First-principles data

Task: estimate the MS-B86bl result for ZrCoNi₂Al₄ in #123.
Answer: calculated band gap 0.0 eV

Q: What does PET-OMat-S (machine-learned potential) give for Rh₂Ni₃ in #71?
A: The cell volume per atom is 12 Å³ per atom.

Task: estimate the HSE06+D3(BJ) result for SbTeSe4 in C2/c.
Answer: calculated band gap 0.0 eV

Q: What does HSE06 give for ordered Mg₀.₅Cd₀.₅S in #38?
A: The cell volume per atom is 26 Å³ per atom.

Q: What does TPSS give for SnGe₄S₃Te₂ in #160 (under biaxial strain of +0.8% in the (0001) plane)?
A: The electron effective mass is 0.30 m0.

As measured, CdSnAs2 (I-42d) has a formation enthalpy of -0.157 eV/atom.
Q: What does r2SCAN give for CdSnAs2 in Amm2?
A: The enthalpy of formation is -0.1 eV atom⁻¹.

Task: estimate the r2SCAN+D3(BJ) result for YInCl₆ in #12 (remark: doubtful).
Answer: hole eff. mass (directional harmonic avg.) 1.768 m0

Q: What does AM05 give for W₃Au in #223 ([111] axis strained uniaxially by -1.6%)?
A: The cell volume per atom is 16 Å³ per atom.